Calculated properties

YSc2N3 (#71) / mBJ (remark: doubtful) / mean electron effective mass: 0.33 electron masses